Calculated properties

## B2CaGeO6 in R-3, Cr at the Ge position, 1 out of 4
MS-PBEl results
total spin magnetic moment of the cell: 2 μ_B
largest atomic spin magnetic moment: 1.941 μ_B